Computed values

## Bi3SbS6 (P21/m)
an optimally tuned hybrid (PBE-based) results
tuned share of exact exchange at short range: 18.6 %
spread of the Wannier function that it's tuned on: 3.10 Å²

## Tl2TiO3 (Pnma)
an optimally tuned hybrid (PBE-based) results
tuned share of exact exchange at short range: 19.0 %
spread of the Wannier function that it's tuned on: 1.71 Å²

## Ruddlesden-Popper Sr2TiO4 (I4/mmm)
an optimally tuned hybrid (PBE-based) results
tuned share of exact exchange at short range: 23.2 %
spread of the Wannier function that it's tuned on: 1.35 Å²

## K15In7Ir8O30 (P-1)
an optimally tuned hybrid (PBE-based) results
tuned share of exact exchange at short range: 20.1 %
spread of the Wannier function that it's tuned on: 3.74 Å²

## tetragonal TlInSe2 (I4/mcm)
an optimally tuned hybrid (PBE-based) results
tuned share of exact exchange at short range: 26.3 %
spread of the Wannier function that it's tuned on: 3.32 Å²

## zincblende BeTe
an optimally tuned hybrid (PBE-based) results
tuned share of exact exchange at short range: 35.2 %
spread of the Wannier function that it's tuned on: 2.91 Å²

## PbBe4TiO7 (P63mc)
an optimally tuned hybrid (PBE-based) results
tuned share of exact exchange at short range: 25.8 %
spread of the Wannier function that it's tuned on: 1.29 Å²

## Hg3ZnS4 (I-42m)
an optimally tuned hybrid (PBE-based) results
tuned share of exact exchange at short range: 25.1 %
spread of the Wannier function that it's tuned on: 2.45 Å²